the fcc Ir(001) / 6.8 Cl atoms per nm² / fcc Ir(001) junction, listed from the bottom up, close-packed rows parallel by r2SCAN meta-GGA (remark: this method missed its lab check; an idealized interface; it has moments that may be an artifact; a lower structure may exist) → work of separation (at the weakest cut) 2.01 J/m²
the Σ3 (44-5)/(-2-27)[1-10] asymmetric tilt grain boundary in fcc Cu by r2SCAN meta-GGA (remark: not checked against measurements) → work of separation 2.85 J/m²
asymmetric Σ9 [1-10] tilt boundary in face-centred cubic aluminum with boundary plane (552) in one grain and (-1-12) in the other by r2SCAN meta-GGA (remark: not checked against measurements) → work of separation 1.56 J/m²
(332)[1-10] symmetric tilt grain boundary in θ-CuAl2 by RPBE (remark: not checked against measurements) → work of separation 1.93 J/m²
the (11-20) twin boundary in WC-type WC by DFT (PBEsol) (remark: not checked against measurements) → work of separation 5.60 J/m²
Σ3(441)/(225)[1-10] asymmetric tilt boundary of body-centered cubic molybdenum by RPBE (remark: not checked against measurements) → work of separation 4.12 J/m²
Σ13 (510)[001] symmetric tilt grain boundary in rock-salt MgO by DFT (PBEsol) (remark: not checked against measurements) → work of separation 1.01 J/m²
the Σ13 (320)[001] symmetric tilt grain boundary in rock-salt TaC by DFT (PBEsol) (remark: not checked against measurements) → work of separation 2.87 J/m²
the Σ27 (115)[1-10] symmetric tilt grain boundary in diamond-cubic C by DFT (PBEsol) (remark: not checked against measurements; a lower structure may exist) → work of separation 8.14 J/m²
the (213) twin boundary in MnP-type NiSi by r2SCAN meta-GGA (remark: not checked against measurements) → work of separation 3.03 J/m²
the Σ5 (210)[001] symmetric tilt grain boundary in rock-salt TiC by r2SCAN meta-GGA (remark: not checked against measurements) → work of separation 3.38 J/m²
Σ5 (310)[001] symmetric tilt grain boundary in fluorite CoSi2 by RPBE (remark: not checked against measurements; may include another fault beside the boundary; a lower structure may exist) → work of separation 2.77 J/m²